First-principles data

We ran PET-MAD-S 1.6 (machine-learned potential) on Sn$_2$Pb$_3$Se$_6$ in C2, #5 and found that its energy of formation is -0.53 eV/atom.

When Cu4Co4Pt2MnNi in I4/mmm is calculated with PBEsol, the bulk modulus is 201 GPa.